Computed values

[ωB97M-V/SMD//B3LYP-D4] fifth transition state in the aqueous cleavage of the Si-N bond of Si(NH2)3-NHBH2 (a cluster model of SiBN) by HF with H3O⁺, 3 further explicit waters, etchant at 1 mol/L, its parts already together, associative path; at this point: Si-N breaks and 2 H transfers: Si-N Wiberg bond order (bond to the leaving group) = 0.17, intrinsic atomic orbital charge on the central Si = 1.84 e, intrinsic atomic orbital charge on the leaving N = -0.81 e
[B3LYP-D4/C-PCM] Al–O bond cleavage by HBr in the aluminum silicate cluster model Al(OH)2(H2O)-OSi(OH)3 in aqueous solution, 3 further explicit waters, etchant at 1 mol/L, its parts already together, a path on which the metal first binds the new group (remark: this method missed its lab check; the metal has fewer neighbors than in many solids, so may react far more easily than its film; the metal may hold too few waters; ωB97M-V's barriers on metals are below measured ones; forms with a further bridge, which can be much lower, were left out): Gibbs energy rise at 25 °C (between the two points that set ωB97M-V's barrier) = 62.0 kJ/mol
[PBEsol on HSE06 geometries] m-HfO2, Mn_Hf, charge +2, spin 5/2, about C1 symmetry, nucleus: O with 1 Mn at 1.83 Å and 2 Hf at 2.12 to 2.17 Å, 1.83 Å from the atom with the most spin: isotropic ¹⁷O hyperfine coupling a = -1.31 MHz, axial ¹⁷O hyperfine coupling b (A∥ = a + 2b) = -4.49 MHz, quadrupole coupling eQVzz/h of ¹⁷O = -3.06 MHz, net spin on the atom (in its Voronoi cell) = 0.176 electrons
[optB88-vdW//r²SCAN+rVV10] bare Ru(0001), RuO4 adsorbed on a full inhibitor layer of benzotriazole (bound by benzotriazole → C6H5N3*; 1.9 per nm²), less one molecule per cell,, 1.57 nm² cell (remark: not checked against measurements; its electronic state is in doubt): molecular adsorption energy (negative if bound) = -4.00 eV